{"compound": "ordered Sc₀.₅Al₉.₅N₉", "space_group": "P3m1", "method": "r2SCAN", "lowest plasma energy ħω_p over all polarisations [eV]": 0.00, "intermediate-to-maximum principal plasma frequency ratio": 1, "solar absorptivity of a planar surface [%]": 74, "visible light transmission (VLT) at 200 nm film thickness [%]": 8, "−ε1/ε2 at 555 nm": 0.00, "reflectance at 555 nm [%]": 16}